{"formula": "aluminium bromide", "sg": "R-3, rhombohedral", "xc": "vdW-DF2", "calculated direct gap Eg,dir [eV]": 3.906}